When a Zn atom (bonded to 4 O; 3.84 Å from the defect) at interstitial H (charge -1; as a hydroxyl; nearest metals Zn at 2.3 Å, Zn at 2.5 Å, Zn at 2.8 Å, Zn at 3.0 Å and Zn at 3.4 Å) in amorphous Ga-Zn oxide (Ga:Zn = 1:5) is calculated with r2SCAN (remark: not checked against measurements; a learned potential made the glass; metals trap two of the electrons, and in HSE06 such forms are almost never as stable as charge +1; includes a lasting rearrangement of the glass; without the cell's charged background, about 0.2 eV higher per unit of positive charge; with the core hole its sign may differ), the initial-state Zn 1s core-level shift (CLS) from the mean Zn binding energy in the defect-free film is -0.18 eV and the ΔEB(Zn 1s, initial state) with respect to the same site in the defect-free cell is -0.07 eV. We ran r2SCAN on a Zn atom (neighbours O at 1.99, 1.99, 1.99 and 2.07 Å; H at 1.78 Å; nearest metal Zn at 2.93 Å; 1.78 Å from the defect) at an O vacancy with one H 2.9 Å away (charge -1; as H on metal; the missing O was bonded to 1 In and 3 Zn; the metals nearest to the vacant site are Zn at 1.5 Å, Zn at 1.6 Å, Zn at 1.9 Å, In at 2.7 Å and In at 2.9 Å) in non-crystalline In-Zn oxide of metal composition In:Zn = 1:2 (remark: not checked against measurements; a learned potential made the glass; metals trap two of the electrons, and in HSE06 such forms are almost never as stable as charge +1; without the cell's charged background, about 0.2 eV higher per unit of positive charge; with the core hole its sign may differ) and found that its initial-state Zn 1s core-level shift (CLS) from the mean Zn binding energy in the defect-free film is 0.03 eV and its ΔEB(Zn 1s, initial state) with respect to the same site in the defect-free cell is -0.04 eV. We ran r2SCAN on a Zn atom (bonded to 3 O; 2.12 Å from the defect) at an O vacancy holding one H (charge +1; as H on metal; the missing O was bonded to 4 Zn; nearest metals Zn at 1.7 Å, Zn at 1.9 Å, Zn at 2.1 Å, Zn at 2.4 Å and Zn at 3.4 Å) in non-crystalline Ga-Zn oxide of metal composition Ga:Zn = 1:2 (remark: not checked against measurements; a learned potential made the glass; without the cell's charged background, about 0.2 eV higher per unit of positive charge; with the core hole its sign may differ) and found that its initial-state Zn 1s core-level shift (CLS) from the mean Zn binding energy in the defect-free film is 1.05 eV and its ΔEB(Zn 1s, initial state) with respect to the same site in the defect-free cell is 0.12 eV.